{"formula": "TiF3", "sg": "C2/c", "xc": "r2SCAN+U and HSE06", "ε∞": 2.36, "ionic contribution to the dielectric constant": 4.26, "refractive index": 1.54, "birefringence": 0.023, "normal-incidence reflectivity from ε∞": 0.045, "electronic polarizability [Å³ per formula unit]": 4.12}